With LDA, we obtain for a neutral Cu-on-Mn antisite in CuMnTe2 in P-4m2 (32-atom cell, from the pure elements) (remark: doubtful: it includes the strain energy of another functional's geometry) a formation energy of 0.24 eV.
Calculations on titanium incorporated on the platinum sublattice in Cu3Au-type PtCu$_3$ (site fraction 1/8) with r²SCAN+SOC (remark: doubtful: it includes the strain energy of another functional's geometry) yield a substitution energy of 0.54 eV.
With LAK, we obtain for Sr$_2$SnP$_2$ in Cmc2$_1$ a hole mass (harmonic mean over directions) of 0.449 m_e.
With PBEsol, we obtain for a (110) slab of γ-iron disilicide (film thickness 5.7 Å) a density of states within about 0.2 eV of the Fermi level of 0.691 states/eV per atom.
Calculations on ordered In$_{0.8}$Al$_{0.2}$N in I$\bar{4}$m2 with SCAN yield an electron effective mass of 0.06 electron masses.
Calculations on a (100) slab of Cs$_2$PdHgCl$_6$ in I4/mmm (film thickness 14.8 Å) with optB88-vdW yield an electron affinity of 4.81 eV.
With r²SCAN+D3(BJ)-ATM, we obtain for chlorine incorporated on the oxygen sublattice (4-fold site) in Na$_4$MoN$_2$O$_2$ in P$\bar{1}$ (site fraction 1/8) (remark: doubtful: differences from other cells or methods may come from unequal k-meshes, smearings or other settings) a largest spin moment on one atom of 0.343 μB.
With r2SCAN, we obtain for the (100) surface of Fr2MgF4 in I4/mmm (6.3 Å film) an electron affinity of 1.12 eV.
With SCAN+rVV10, we obtain for a 2D sheet of CaPS$_3$ in R$\bar{3}$ (2 layers thick) an ionization energy of 7.14 eV.
With r2SCAN, we obtain for carbon incorporated on the nitrogen sublattice (next to 6 Al) in YSc$_2$Al$_3$N$_6$ in P$\bar{3}$m1 (site fraction 1/24) (remark: doubtful: it includes the strain energy of another functional's geometry) a substitution energy of 3.74 eV.
Calculations on a (010) film of NbPd2 (about 10 Å thick, with Ni for the outermost Pd) with HSE12 yield a density of states within about 0.2 eV of the Fermi level of 0.468 states/eV per atom.
Calculations on the (001) surface of IrSbTe in P213 (6.4 Å film) with N12-SX yield a calculated smallest direct gap of 0.784 eV.
Calculations on Nb2Sn2Te5SSe2 in Cm with LDA (remark: doubtful: it includes the strain energy of another functional's geometry) yield a formation energy of -0.36 eV per atom.
With PBEsol+DMFT, we obtain for TiCrN2 in P-3m1 (remark: not the ground state) a largest lasting moment of a d shell in the paramagnet of 2.888 μB and a largest instantaneous moment of a d shell of 3.120 μB.
Calculations on InMnGaF$_6$ in P312 with HISS yield a magnetic moment of 0.56 μB per atom.
Calculations on the (110) surface of Pb2SSe in I41/amd (8.5 Å film) with HSE06 yield an electron affinity of 3.16 eV.